Computed values

Ra$_2$OsO$_5$(OH) (Cm, no. 8) was studied in r2SCAN, where its shortest O–H bond length equals 0.97 angstrom, its shortest Os–O bond length equals 1.79 angstrom and its shortest Ra–O bond length equals 2.76 angstrom. Within r2SCAN+rVV10, BaYAlTe$_4$ (P2$_1$/m, no. 11) is found to have a shortest Al–Te bond length of 2.55 angstrom, a shortest Y–Te bond length of 3.05 angstrom and a shortest Ba–Te bond length of 3.33 angstrom. Within r2SCAN+rVV10, Y4Bi2N (I4/mmm) is found to have a shortest Y–N bond length of 2.33 angstrom and a shortest Y–Bi bond length of 3.16 angstrom. Sc$_2$Hf$_2$C$_3$ (C2/m, no. 12) was studied in r2SCAN, where its shortest Hf–C bond length equals 2.24 angstrom and its shortest Sc–C bond length equals 2.28 angstrom. Ni$_2$Pt$_2$GeSi (P4mm, no. 99) was studied in r2SCAN, where its shortest Ni–Si bond length equals 2.30 angstrom, its shortest Pt–Si bond length equals 2.35 angstrom, its shortest Ni–Ge bond length equals 2.37 angstrom and its shortest Pt–Ge bond length equals 2.45 angstrom. Within r2SCAN, La$_2$Rh$_3$GaSi$_4$ (P$\bar{4}$m2, no. 115) is found to have a shortest Rh–Si bond length of 2.42 angstrom, a shortest Ga–Si bond length of 2.54 angstrom and a shortest La–Si bond length of 3.20 angstrom. Within r2SCAN, Pb$_2$Pa$_2$S$_7$ (Imm2, no. 44) is found to have a shortest Pb–S bond length of 2.64 angstrom and a shortest Pa–S bond length of 2.68 angstrom. Ca$_5$Ga$_2$Al (I4/mcm, no. 140) was studied in r2SCAN, where its d$_{NN}$(Ga–Ga) equals 2.46 angstrom, its shortest Ca–Ga bond length equals 3.17 angstrom and its shortest Ca–Al bond length equals 3.36 angstrom. Within r2SCAN, Sc$_3$As (I$\bar{4}$, no. 82) is found to have a shortest Sc–As bond length of 2.78 angstrom. Within r2SCAN+rVV10, CaYAgTeSe$_2$ (Cmcm, no. 63) is found to have a shortest Ag–Se bond length of 2.60 angstrom, a shortest Ag–Te bond length of 2.75 angstrom, a shortest Y–Se bond length of 2.89 angstrom and a shortest Ca–Se bond length of 3.09 angstrom. Within r2SCAN, MgRhAs (P4/nmm, no. 129) is found to have a shortest Rh–As bond length of 2.55 angstrom and a shortest Mg–As bond length of 2.67 angstrom. Within r2SCAN, Ni3B (P21/m) is found to have a shortest Ni–B bond length of 1.98 angstrom. Within r2SCAN, Ti$_4$Ga$_5$Al (P4/m, no. 83) is found to have a d$_{NN}$(Ga–Ga) of 2.62 angstrom, a shortest Ti–Ga bond length of 2.63 angstrom and a shortest Ga–Al bond length of 2.70 angstrom. La$_4$Si$_4$I$_3$ (C2/m, no. 12) was studied in r2SCAN+rVV10, where its d$_{NN}$(Si–Si) equals 2.38 angstrom, its shortest La–Si bond length equals 3.00 angstrom and its shortest La–I bond length equals 3.24 angstrom. Sc$_6$Ru$_5$Au (Immm, no. 71) was studied in r2SCAN, where its shortest Sc–Ru bond length equals 2.73 angstrom and its shortest Sc–Au bond length equals 2.84 angstrom. Within r2SCAN, YHf$_2$Pt$_2$ (I4/mmm, no. 139) is found to have a d$_{NN}$(Pt–Pt) of 2.61 angstrom, a shortest Hf–Pt bond length of 2.67 angstrom and a shortest Y–Pt bond length of 3.47 angstrom. Sc$_2$IrSi (Amm2, no. 38) was studied in r2SCAN, where its shortest Ir–Si bond length equals 2.42 angstrom and its shortest Sc–Ir bond length equals 2.78 angstrom. Nb$_{14}$RhSn (Cmmm, no. 65) was studied in r2SCAN, where its d$_{NN}$(Nb–Nb) equals 2.79 angstrom, its shortest Nb–Rh bond length equals 2.80 angstrom and its shortest Nb–Sn bond length equals 2.87 angstrom. Within r2SCAN+rVV10, C$_7$H$_{10}$F$_6$O$_3$ (P2$_1$, no. 4) is found to have a shortest H–O bond length of 0.98 angstrom, a shortest C–H bond length of 1.09 angstrom and a shortest C–F bond length of 1.34 angstrom. VCr3Ir4 (I4/mmm) was studied in r2SCAN, where its shortest Cr–Ir bond length equals 2.63 angstrom and its shortest V–Ir bond length equals 2.63 angstrom. Within r2SCAN, IrP4 (P21/c) is found to have a d$_{NN}$(P–P) of 2.21 angstrom and a shortest Ir–P bond length of 2.38 angstrom. CaUP$_2$ (R$\bar{3}$m, no. 166) was studied in r2SCAN, where its shortest U–P bond length equals 2.81 angstrom and its shortest Ca–P bond length equals 2.97 angstrom. CaPtCuAl5 (Imm2) was studied in r2SCAN, where its shortest Cu–Al bond length equals 2.36 angstrom, its shortest Pt–Al bond length equals 2.42 angstrom and its shortest Ca–Cu bond length equals 3.13 angstrom. La$_3$AcO$_4$Cl$_4$ (Pmm2, no. 25) was studied in r2SCAN, where its shortest La–O bond length equals 2.37 angstrom, its shortest Ac–O bond length equals 2.46 angstrom, its shortest Ac–Cl bond length equals 3.18 angstrom and its shortest La–Cl bond length equals 3.20 angstrom. ZrZnInGa (Pmmm, no. 47) was studied in r2SCAN, where its shortest Zn–In bond length equals 2.92 angstrom and its shortest Zr–Ga bond length equals 2.92 angstrom. VMoPt$_4$ (Pmmm, no. 47) was studied in r2SCAN, where its d$_{NN}$(Pt–Pt) equals 2.68 angstrom, its shortest V–Pt bond length equals 2.74 angstrom and its d$_{NN}$(Mo–Mo) equals 2.75 angstrom. Within r2SCAN, Pt$_8$Cu$_2$Au (C2/m, no. 12) is found to have a shortest Pt–Cu bond length of 2.66 angstrom, a d$_{NN}$(Pt–Pt) of 2.70 angstrom and a shortest Pt–Au bond length of 2.79 angstrom. Na$_2$Mn$_3$I$_2$Cl$_6$ (R$\bar{3}$m, no. 166) was studied in r2SCAN+U+rVV10, where its shortest Mn–Cl bond length equals 2.59 angstrom, its shortest Mn–I bond length equals 2.79 angstrom and its shortest Na–Cl bond length equals 2.94 angstrom. HfTa$_2$Co$_9$ (R$\bar{3}$m, no. 166) was studied in r2SCAN, where its d$_{NN}$(Co–Co) equals 2.36 angstrom, its shortest Hf–Co bond length equals 2.74 angstrom and its shortest Ta–Co bond length equals 2.74 angstrom. Within r2SCAN, MgPdCuSi (F$\bar{4}$3m, no. 216) is found to have a shortest Mg–Cu bond length of 2.62 angstrom, a shortest Mg–Pd bond length of 2.62 angstrom and a shortest Pd–Si bond length of 2.62 angstrom. Within r2SCAN, Tl$_2$BeGeS$_4$ (I$\bar{4}$, no. 82) is found to have a shortest Be–S bond length of 2.13 angstrom, a shortest Ge–S bond length of 2.24 angstrom and a shortest Tl–S bond length of 3.14 angstrom. La$_{10}$Sn$_3$As$_3$ (P$\bar{6}$2m, no. 189) was studied in r2SCAN, where its d$_{NN}$(La–La) equals 3.07 angstrom, its shortest La–As bond length equals 3.09 angstrom and its shortest La–Sn bond length equals 3.18 angstrom.